DFT-PBE predicts that a sheet of MoReTe4 has a vacuum work function of 4.41 eV. DFT-PBE gives a sheet of In2Te3 (constrained to the Sb2Te3 lattice) a vacuum work function of 5.44 eV. DFT-HSE06 predicts that a sheet of Se2Ti (remark: doubtful: this k-mesh is coarse for a metal) has a vacuum work function of 5.13 eV. HSE03 gives a sheet of Se4SnTi (remark: doubtful: this k-mesh is coarse for a metal) a vacuum work function of 5.72 eV. DFT-PBE gives a sheet of STeTi (biaxially strained in plane by +2%) (remark: doubtful) a vacuum work function of 4.95 eV. DFT (LDA) predicts that a sheet of CrTe2 (uniaxial ε = +1.6% along the shortest lattice translation) has a vacuum work function of 5.34 eV. revPBE predicts that a sheet of NaGaSeTe (on the lattice of InGaSeTe) (remark: doubtful) has a vacuum work function of 4.53 eV. DFT-PBE gives a sheet of HfS3SeSn (uniaxial ε = +1% along the shortest lattice translation) a vacuum work function of 6.44 eV. DFT (LDA) gives a sheet of ordered HfTe1.5S1.5 (remark: doubtful) a vacuum work function of 4.85 eV. DFT-PBEsol gives a sheet of ordered Zr0.5Ti1.5Te2P (biaxially strained in plane by +1.5%) a vacuum work function of 5.11 eV. PW91 predicts that a sheet of CSiSnZr (constrained to the PbSiCSn lattice) (remark: doubtful) has a vacuum work function of 4.50 eV. DFT-PBEsol predicts that a sheet of HfSe8Sn3 has a vacuum work function of 5.80 eV.